Simulation summary

| compound | case | functional | remark | log10 of the reaction probability per collision (250 °C) |
|---|---|---|---|---|
| bare Mo(110) | reaction SiH3(NiPr2) → SiH2(NiPr2)* + H* (SiH3(NiPr2) = (diisopropylamino)silane) at a full inhibitor layer of (dimethylamino)trimethylsilane (bound by SiMe3(NMe2) → SiC5H14N* + ½ H2; 2.0 per nm²), less one molecule per cell,, 1.54 nm² cell, gas at 10 Pa | transition-state theory on r²SCAN+rVV10 | not checked against measurements; an upper limit; with estimated vibrations | 0.0 |
| pristine W(110) | reaction triazole → C2H2N3* + H* (by C-H scission; triazole = 1,2,4-triazole), 1.13 nm² cell, gas at 10 Pa | transition-state theory on rev-vdW-DF2//r²SCAN+rVV10 | this method missed its lab check on sticking probabilities; a higher saddle may lie on the way; an upper limit; no saddle was found | 0.0 |